{"compound": "amorphous InGaZnO4 quenched at 270 K/ps", "system": "O atom (bonded to 2 Ga and 1 Zn; 3.18 Å from the defect) at interstitial H (charge -1; as H on metal; nearest metals Ga at 1.6 Å, Zn at 2.3 Å, Zn at 2.5 Å, In at 3.1 Å and Ga at 3.1 Å)", "method": "r²SCAN", "remark": "not checked against measurements; a learned potential made the glass; usually not the lowest form at this charge; without the cell's charged background, about 0.2 eV higher per unit of positive charge; with the core hole its sign may differ", "initial-state O 1s binding-energy shift (relative to its element's mean in the defect-free film) [eV]": -0.01, "initial-state O 1s binding-energy shift (relative to the same atom without the defect) [eV]": -0.10}